the reaction SiN* → N* + Si* on Ru(0001) by harmonic transition-state theory on RPBE//rev-vdW-DF2 → log10 of the forward rate coefficient in s⁻¹ at 200 °C 9.0, log10 of the forward rate coefficient in s⁻¹ at 300 °C 9.6, log10 of the forward rate coefficient in s⁻¹ at 400 °C 10.0, log10 of the backward rate constant in site⁻¹ s⁻¹ at 300 °C and unit coverages 5.5
dissociation of adsorbed Mo(PF)F₂ into adsorbed Mo(PF)F and F on Mo(110) by harmonic transition-state theory on r2SCAN+rVV10//rev-vdW-DF2 (remark: the same calculation in rev-vdW-DF2 missed its lab check on barriers) → log10 of the forward rate coefficient in s⁻¹ at 200 °C 10.4, log10 of the forward rate coefficient in s⁻¹ at 300 °C 10.7, log10 of the forward rate coefficient in s⁻¹ at 400 °C 10.8, log10 of the backward rate constant in site⁻¹ s⁻¹ at 300 °C and unit coverages 8.1